According to PBEsol, the TiNb5Mo6(001) surface (space group No. 71) (13.5-Å-thick slab) has a DOS near EF (about ±0.2 eV) of 0.942 states/eV per atom. According to r2SCAN, Si_Ga in a sheet of ordered In0.5Ga0.5S0.5Se0.5 (substitution level 1/9) has a calculated largest Eg near the Fermi energy of 1.539 eV and a calculated highest occupied to lowest unoccupied eigenvalue gap of 0.000 eV. At the PBEsol level, neutral Hg_Zn (site 1 of 7) in ordered Hg0.125Zn0.875S (space group No. 8) (32-atom supercell, elemental reference states) shows a ΔEf of 1.38 eV. According to r²SCAN+SOC, Mg3LaAl8 (space group No. 156) has a DOS near EF (about ±0.4 eV) of 0.389 states/eV per atom.